Computed values

We ran r2SCAN+rVV10 on single Y atom on free-standing graphene with a C monovacancy whose 3 edge atoms are substituted by N (where it lands, in a periodic sheet of 71 atoms) and found that its Φ (atom side) is 3.51 eV.
When an adlayer of NO on Rh(211) (1.07 nm² cell) is calculated with rev-vdW-DF2, the work function for an areal density of 13.1 adsorbates per nm² is 6.02 eV, the average net Bader charge on each adsorbate at 13.1 nm^-2 is -0.35 e, the work function for an areal density of 14.1 adsorbates per nm² is 6.04 eV, the average net Bader charge on each adsorbate at 14.1 nm^-2 is -0.35 e, the work function for an areal density of 16.9 adsorbates per nm² is 6.00 eV and the average net Bader charge on each adsorbate at 16.9 nm^-2 is -0.36 e.
We ran r2SCAN meta-GGA on a free-standing 0.92 nm thick (111) film of CoSi2 (Fm-3m) (9 atomic layers, both faces Si-terminated and cut 0.77 Å above the next Co layer) (remark: this method missed its lab check on elements' work functions) and found that its work function is 5.35 eV.
We ran rev-vdW-DF2 on an adlayer of CHC on Hf/N-terminated HfN(100) (1.03 nm² cell) and found that its work function for an areal density of 2.9 adsorbates per nm² is 3.83 eV, its average net Bader charge on each adsorbate at 2.9 nm^-2 is -0.86 e, its work function for an areal density of 4.9 adsorbates per nm² is 4.01 eV, its average net Bader charge on each adsorbate at 4.9 nm^-2 is -0.75 e, its work function for an areal density of 5.8 adsorbates per nm² is 3.93 eV and its average net Bader charge on each adsorbate at 5.8 nm^-2 is -0.77 e.
When a free-standing 0.59 nm diameter [100] nanowire of RhSi (rhodium silicide) (P2<sub>1</sub>3) (10 atoms per repeat, as Rh5Si5) is calculated with r2SCAN meta-GGA (remark: this method missed its lab check on elements' work functions; partly reconstructed from the ideal cut), the work function is 4.75 eV.
We ran r2SCAN+rVV10 on a full inhibitor layer of pyrrole (bound by pyrrole → C4H4N* + ½ H2) on clean molybdenum (110) surface (1.54 nm² cell, 4.6 molecules per nm²) (remark: the full layer is unfavourable at 200 °C and 100 Pa) and found that its work function is 3.50 eV.
When one Sr atom on free-standing graphene with a single C vacancy (where it lands, in a periodic sheet of 71 atoms) is calculated with r2SCAN+rVV10, the Φ (atom side) is 2.79 eV.
We ran rev-vdW-DF2 on an adlayer of NH3 on Al/Sc-terminated Al3Sc(111) (1.16 nm² cell) (remark: at best metastable in rev-vdW-DF2; a forced packing, past saturation) and found that its work function for an areal density of 6.0 adsorbates per nm² is 2.31 eV and its average net Bader charge on each adsorbate at 6.0 nm^-2 is -0.17 e.